According to r²SCAN, AgCd3(100) (space group Pmmn, #59) has a surface formation energy of 0.7 J/m².
According to Boltzmann equation in r2SCAN, with Ge's mass set to 118.7, ZrGe2O6 (space group P-31m, #162) (temperature: 300, mass of: Ge, mass: 118.7) has a κ_l,avg (300 K, BTE, r2SCAN, mass of one element modified) of 16.37 W/(m K), a lattice thermal conductivity along the most conductive direction at 300 K (BTE, r2SCAN, atomic mass of one element changed) of 17.04 W/(m K), a lattice thermal conductivity along the least conductive direction at 300 K (BTE, r2SCAN, one element's atomic mass modified) of 15.01 W/(m K), a ratio of κ_ph along the most conductive direction to that along the least conductive at 300 K with one element assigned a different mass (Boltzmann transport, r²SCAN meta-GGA) of 1.14, a mean phonon thermal conductivity of the isotopically pure crystal at 300 K from the Boltzmann transport equation in r2SCAN, with the mass of one element altered of 16.88 W/(m K) and a mean fractional linewidth ⟨Γ/ω⟩ at T = 300 K from the phonon BTE (r2SCAN, one element assigned a different mass) of 1.30 %.
At the r²SCAN level, the (015) surface of Ba3Pt4As4 (space group Immm) shows a surface formation energy of 0.7 J/m².
At the r²SCAN level, Ni2Pd3 (space group P-1, #2) (element: Ni) shows an avg. screening shift (Ni 2p3/2) of -1.23 eV.